Computed values

formula & space group & system & method & remark & result \\
\hline
threefold-coordinated Ge (three Ge neighbours) with added NH$_{2}$, close to the interface of Al$_{2}$O$_{3}$ on Ge(001) & - & 0.5 Å from the bottom Al$_{2}$O$_{3}$/Ge(001) interface (interface 2), on the Ge side & hybrid DFT (HSE06) & one site in one model; the site was built around H, so may be tight; a lower structure may be missing; its depth differs with its charge; not checked against measurements & passivation reaction energy (negative if exothermic) exchanging atoms with N2 molecules and H2 molecules (Fermi level at mid-gap of Ge) -0.97 eV; passivation reaction energy (negative if exothermic) from NH3, releasing 1/2 H2 (Fermi level at mid-gap of Ge) 0.14 eV \\
I-doped ZnSe (F-43m, 6.9×10²⁰ cm⁻³, 3.12% of Se sites substituted) & - & periodically repeated neutral dopants, lattice constants fixed at the undoped r2SCAN values, no SOC & HSE06 on r2SCAN geometries & not checked against measurements & shift of the valence band edge on doping (aligned at the host's cores) -0.053 eV; spectral weight kept by the valence band edge 98 %; share of the valence band edge on I 1.6 %; shift of the conduction band edge on doping (aligned at the host's cores) -0.089 eV; spectral weight kept by the conduction band edge 99 %; share of the conduction band edge on I 1.0 % \\
alpha-Al2O3 & R-3c & Hf on Al's site next to a vacancy of O, charge 0, spin 1/2, about C1 symmetry, nucleus: Al with 5 O at 1.81 to 2.02 Å, 2.69 Å from the atom with the most spin & PBEsol on HSE06 geometries & the isotropic part lacks core polarization & isotropic ²⁷Al hyperfine coupling a 204 MHz; axial ²⁷Al hyperfine coupling b (A∥ = a + 2b) 14.4 MHz \\
SiO$_{2}$-on-Si$_{3}$N$_{4}$ structure & - & O atom (bonded to 2 Si at 1.60 to 1.61 Å with an angle of 130°; 5.0 Å from the defect's centre; 1.5 Å into the amorphous SiO2 from the interface) at an O vacancy (charge 0; 5.1 Å into the amorphous SiO2 from the interface) in a stack & hybrid DFT (HSE06) & one small model of the interface & intrinsic-atomic-orbital (IAO) charge of O (ground state) -0.91 e \\
transition state of the gas-phase ligand exchange Mo(N(CH3)2)4 + Al(CH3)3 → Mo(N(CH3)2)3(CH3) + Al(N(CH3)2)(CH3)2 & - & singlet PES & ωB97X-D3(BJ) & - & Mo-N distance (breaking bond) 4.11 Å; Mo-N Mayer bond order (breaking bond) 0.00; Al-C distance (breaking bond) 2.61 Å; Al-C Mayer bond order (breaking bond) 0.18; Mo-C distance (forming bond) 2.16 Å; Mo-C Mayer bond order (forming bond) 0.99 \\
solid Rh(C12H21Si)(C5H11Si)2 (C12H21Si has SMILES Cc1c(C)c([Si](C)(C)C)[c-](C)c1C, C5H11Si has SMILES [CH-]=C[Si](C)(C)C) & - & molecular P212121 phase with a 4-formula-unit primitive cell & PBE0-D4//rev-vdW-DF2 & the same calculation in rev-vdW-DF2 missed its lab check on differences between like compounds & static sublimation energy (no vibrations) 116.3 kJ/mol; sublimation enthalpy at 298 K (estimated as the static energy minus 2RT) 111.4 kJ/mol; D4 dispersion part of the static sublimation energy 150.8 kJ/mol \\
MoN & Pnma & P migration by the interstitial mechanism, at rest P takes a site of N and pushes that atom out, at the highest saddle for diffusion within the (100) plane, P next to 1 N, host N displaced off the lattice sites & DFT (r2SCAN) & - & vibrational energy ħω of P in the fixed host (lower of two modes across the path) 65 meV; vibrational energy ħω of P in the fixed host (higher of two modes across the path) 73 meV \\
Al$_{2}$O$_{3}$/Al$_{0.25}$Ga$_{0.75}$N(0001) stack & - & O vacancy (charge +2; 3.6 Å into the amorphous Al2O3 from the interface at the Ga face (0001) of Al0.25Ga0.75N; nearest its centre are Al at 2.1 Å, O at 2.2 Å and Al at 2.2 Å) in a stack & PBEsol on HSE06 geometries & atoms' shifts narrowly missed their lab check; one small model of the interface; the glass has partly ordered; includes a wider rearrangement of the stack & initial-state O 1s binding-energy shift caused by the defect (one atom 3.0 Å from the defect's centre) 0.63 eV; initial-state O 1s binding-energy shift caused by the defect (one atom 3.2 Å from the defect's centre) -0.04 eV; initial-state O 1s binding-energy shift caused by the defect (one atom 3.3 Å from the defect's centre) 0.66 eV; initial-state O 1s binding-energy shift caused by the defect (one atom 3.4 Å from the defect's centre) 0.47 eV; initial-state Al 2p binding-energy shift caused by the defect (one atom 3.5 Å from the defect's centre) 0.22 eV \\
Ni(111) (clean surface) & - & surface Ni atom (bonded to H and 9 Ni, and to N of the adsorbate; 0.2 Å above the adsorbate-free surface's top heavy atom) beside the adsorbed product of the step N2H4 → NHNH2* + H* (N2H4 dissociates at a bond to H), surface coverage 1.20 nm⁻² & PBEsol ΔSCF on r2SCAN+rVV10 geometries & its calibration, in a metal, may not carry over; the product may have lower forms; about the mean of a spin-split line & core-level Ni 2p3/2 binding energy (from the Fermi level, calibrated to one measured line) 852.24 eV \\
interstitial O near the interface of HfO2/SiO2 on Si(110) & - & 1.6 Å into the amorphous HfO2 from interface 3, the second interface of SiO2 with HfO2, bonded to 2 Hf + 1 O at charge 0, bonded to 3 Hf at charge -2 & hybrid DFT (HSE06) & one site in one model; its depth differs with its charge; this method missed its lab check & isotropic O-17 hyperfine coupling of the atom with the most spin (charge state -1) -47.3 MHz \\
gas-phase protolysis Pt(CH3)CpF2 + HF → PtCpF3 + CH4 & - & - & ωB97M-V//ωB97X-D3(BJ) & this method missed its lab check on transition metals' reaction enthalpies & reaction enthalpy at 298 K 63.7 kJ/mol; Gibbs energy of reaction at 100 °C and 1 bar 64.9 kJ/mol; Gibbs energy of reaction at 200 °C and 1 bar 65.1 kJ/mol; Gibbs energy of reaction at 300 °C and 1 bar 65.6 kJ/mol; Gibbs energy of reaction at 400 °C and 1 bar 66.1 kJ/mol \\
an N vacancy with added H near the interface of Al2O3 on GaN(0001) & - & 0.9 Å into the GaN from interface 2, the N face, (000-1), of GaN against Al2O3 & hybrid DFT (HSE06) & one site in one model; the passivant doesn't stay bonded at the defect & net spin moment (charge state +2) 0.00 μB; length of the H atom's shortest bond, to N (charge state +2) 1.020 Å; intrinsic atomic orbital (IAO) charge of the H atom (charge state +2) 0.29 e \\